Computed values

- clean W(110) surface, reaction HfCl4 → HfCl3* + Cl* at a full inhibitor layer of 1,2-ethanedithiol (bound by ethanedithiol → C2H4* + 2 S* + H2; 2.0 per nm²), less one molecule per cell,, 1.48 nm² cell, gas at 10 Pa: transition-state theory on rev-vdW-DF2//r2SCAN+rVV10 (remark: not checked against measurements; from a constrained structure, not a true saddle; the inhibitors move aside, over an unknown barrier; with estimated vibrations) activation energy of the reaction from the adsorbed state, from the local Arrhenius slope at 250 °C 0.23 eV, log10 of the forward rate constant from the adsorbed state (s⁻¹) at 250 °C 10.9, base-10 logarithm of the reverse rate coefficient in s⁻¹ at 250 °C 12.6, log10 of the site-normalised forward rate (s⁻¹) at 250 °C, reverse step neglected 4.1
- amorphous HfO$_2$ with 6.7×10¹⁴ OH/cm², reaction Hf(NMe2)4 → HfC8H24N4(H)* (in which the surface's O-H bond parts, with what it took from the surface in brackets; Hf(NMe2)4 = tetrakis(dimethylamido)hafnium) at a full inhibitor layer of butylamine (bound by BuNH2 + OH* → C4H10N* + H2O; 4.2 per nm²), 1.19 nm² cell, gas at 10 Pa: transition-state theory on HSE06-D3(BJ)//r2SCAN+rVV10 (remark: not checked against measurements; an unconfirmed saddle; one patch of a glass that a learned potential made; with estimated vibrations) activation energy of the reaction from the adsorbed state, from the local Arrhenius slope at 250 °C 1.04 eV, log10 of the forward rate constant from the adsorbed state (s⁻¹) at 250 °C -0.1, log10 of the site-normalised forward rate (s⁻¹) at 250 °C, reverse step neglected -12.0
- amorphous Al$_2$O$_3$ with 7.2×10¹⁴ OH/cm², reaction [C6H6N]* + MoOCl4 → Cl* + [C6H6N]MoOCl3 at a full inhibitor layer of aniline (bound by aniline + OH* → C6H6N* + H2O; 4.5 per nm²), less one molecule per cell,, 1.11 nm² cell, gas at 10 Pa: transition-state theory on HSE06-D3(BJ)//r2SCAN+rVV10 (remark: not checked against measurements; from a constrained structure, not a true saddle; its electronic state is in doubt; one patch of a glass that a learned potential made; the slab has a lower form; with estimated vibrations) activation energy of the reaction from the adsorbed state, from the local Arrhenius slope at 400 °C 0.67 eV, log10 of the forward rate constant from the adsorbed state (s⁻¹) at 400 °C 8.2, log10 of the reaction probability per impingement at T = 400 °C 0.0
- amorphous WO$_3$ with 4.1 OH/nm² (model of the native oxide on W), reaction [C4H9S]* + MoO2Cl2 → Cl* + [C4H9S]MoO2Cl at a full inhibitor layer of butanethiol (bound by BuSH + OH* → C4H9S* + H2O; 4.1 per nm²), less one molecule per cell,, 1.46 nm² cell, gas at 10 Pa: transition-state theory on rev-vdW-DF2//r2SCAN+rVV10 (remark: not checked against measurements; from a constrained structure, not a true saddle; one patch of a glass that a learned potential made; with estimated vibrations) activation energy of the reaction from the adsorbed state, from the local Arrhenius slope at 400 °C 1.21 eV, log10 of the forward rate constant from the adsorbed state (s⁻¹) at 400 °C 4.1, log10 of the reaction probability per impingement at T = 400 °C -8.7
- bare Cu(111), reaction HfCl4 → HfCl3* + Cl* at a full inhibitor layer of 3-hexyne (bound by hexyne → C6H9* + ½ H2; 2.7 per nm²), 1.48 nm² cell, gas at 10 Pa: transition-state theory on r2SCAN+rVV10 (remark: not checked against measurements; the inhibitors move aside, over an unknown barrier; with estimated vibrations) activation energy of the reaction from the adsorbed state, from the local Arrhenius slope at 250 °C 0.45 eV, log10 of the pre-exponential factor for the reaction from the adsorbed state in s⁻¹ at 250 °C 13.1, log10 of the forward rate constant from the adsorbed state (s⁻¹) at 250 °C 8.8, base-10 logarithm of the reverse rate coefficient in s⁻¹ at 250 °C 11.1, log10 of the site-normalised forward rate (s⁻¹) at 250 °C, reverse step neglected 4.0
- amorphous Si$_3$N$_4$ with 4.3×10¹⁴ cm⁻² NH$_2$ and 4.3×10¹⁴ cm⁻² NH, reaction N-H* + SiPh(OMe)3 → N-SiPh(OMe)2* + MeOH (SiPh(OMe)3 = trimethoxy(phenyl)silane), 1.16 nm² cell, gas at 10 Pa: transition-state theory on HSE06-D3(BJ)//r2SCAN+rVV10 (remark: r2SCAN+rVV10 missed its lab check on sticking probabilities; its edge-sharing tetrahedra may be unusually reactive; one patch of a glass that a learned potential made; the adsorbed and transition states count from slightly different forms of the surface; the slab has a lower form) activation energy of the reaction from the adsorbed state, from the local Arrhenius slope at 250 °C 1.20 eV, log10 of the forward rate constant from the adsorbed state (s⁻¹) at 250 °C -0.7
- bare TiN(100), reaction Hacac → acac* + H* (by O-H scission, with the H going to the surface's N; Hacac = acetylacetone (enol)), 1.16 nm² cell, gas at 10 Pa: transition-state theory on rev-vdW-DF2//r2SCAN+rVV10 (remark: this method missed its lab check on sticking probabilities; a structure isn't fully relaxed) activation energy of the reaction from the adsorbed state, from the local Arrhenius slope at 250 °C 0.69 eV, log10 of the forward rate constant from the adsorbed state (s⁻¹) at 250 °C 7.8, base-10 logarithm of the reverse rate coefficient in s⁻¹ at 250 °C 10.8, log10 of the site-normalised forward rate (s⁻¹) at 250 °C, reverse step neglected 4.4
- amorphous SiO$_2$ with 4.1×10¹⁴ OH/cm², reaction O-H* + SiH2(NEt2)2 → O-SiH2(NEt2)* + HNEt2 (SiH2(NEt2)2 = bis(diethylamino)silane) at a full inhibitor layer of (dimethylamino)trimethylsilane (bound by SiMe3(NMe2) + H* → SiC3H9* + C2H7N; 2.8 per nm²), less one molecule per cell,, 1.45 nm² cell, gas at 10 Pa: transition-state theory on r2SCAN+rVV10 (remark: not checked against measurements; one patch of a glass that a learned potential made; the slab has a lower form; with estimated vibrations) activation energy of the reaction from the adsorbed state, from the local Arrhenius slope at 250 °C 0.56 eV, log10 of the pre-exponential factor for the reaction from the adsorbed state in s⁻¹ at 250 °C 11.2, log10 of the forward rate constant from the adsorbed state (s⁻¹) at 250 °C 5.8, base-10 logarithm of the reverse rate coefficient in s⁻¹ at 250 °C 2.4, log10 of the reaction probability per impingement at T = 250 °C -7.3
- clean Mo(110) surface, reaction Ru(EtCp)2 → C14H17Ru* + H* (by C-H scission; Ru(EtCp)2 = bis(ethylcyclopentadienyl)ruthenium) at a full inhibitor layer of aniline (bound by aniline → C6H6N* + ½ H2; 2.6 per nm²), 1.54 nm² cell, gas at 10 Pa: transition-state theory on r2SCAN+rVV10 (remark: not checked against measurements; an unconfirmed saddle; with estimated vibrations) activation energy of the reaction from the adsorbed state, from the local Arrhenius slope at 250 °C 2.26 eV, log10 of the pre-exponential factor for the reaction from the adsorbed state in s⁻¹ at 250 °C 12.9, log10 of the forward rate constant from the adsorbed state (s⁻¹) at 250 °C -8.9, log10 of the reaction probability per impingement at T = 250 °C -20.4
- amorphous TiO$_2$ with 4.1×10¹⁴ OH/cm², reaction O-H* + Ru(EtCp)(NC4H4) → O-Ru(EtCp)* + pyrrole (Ru(EtCp)(NC4H4) = (ethylcyclopentadienyl)(pyrrolyl)ruthenium), 1.46 nm² cell, gas at 10 Pa: transition-state theory on HSE06-D3(BJ)//r2SCAN+rVV10 (remark: r2SCAN+rVV10 missed its lab check on sticking probabilities; one patch of a glass that a learned potential made; with estimated vibrations) activation energy of the reaction from the adsorbed state, from the local Arrhenius slope at 250 °C 1.13 eV, log10 of the forward rate constant from the adsorbed state (s⁻¹) at 250 °C 2.3, base-10 logarithm of the reverse rate coefficient in s⁻¹ at 250 °C 6.3, log10 of the reaction probability per impingement at T = 250 °C -0.1
- (3 NH$_2$ + 1 NH$_3$) per 4 top Al atoms on AlN(0001), reaction N-H* + RuO4 → N-RuO3(OH)*, 1.00 nm² cell, gas at 10 Pa: transition-state theory on optB88-vdW//r2SCAN+rVV10 (remark: r2SCAN+rVV10 missed its lab check on sticking probabilities; the polar slab has an unscreened field) activation energy of the reaction from the adsorbed state, from the local Arrhenius slope at 250 °C 2.03 eV, log10 of the forward rate constant from the adsorbed state (s⁻¹) at 250 °C -7.7, base-10 logarithm of the reverse rate coefficient in s⁻¹ at 250 °C 8.0, log10 of the site-normalised forward rate (s⁻¹) at 250 °C, reverse step neglected -14.4
- clean Ru(0001) surface, reaction [C7H5O]* + Hf(NMe2)4 → NMe2* + [C7H5O]Hf(NMe2)3* (Hf(NMe2)4 = tetrakis(dimethylamido)hafnium) at a full inhibitor layer of benzaldehyde (bound by benzaldehyde → C7H5O* + ½ H2; 2.5 per nm²), less one molecule per cell,, 1.57 nm² cell, gas at 10 Pa: transition-state theory on rev-vdW-DF2//r2SCAN+rVV10 (remark: not checked against measurements; from a constrained structure, not a true saddle; the true top may be higher; with estimated vibrations) activation energy of the reaction from the adsorbed state, from the local Arrhenius slope at 250 °C 0.10 eV, log10 of the forward rate constant from the adsorbed state (s⁻¹) at 250 °C 12.1, base-10 logarithm of the reverse rate coefficient in s⁻¹ at 250 °C 3.7, log10 of the site-normalised forward rate (s⁻¹) at 250 °C, reverse step neglected 0.1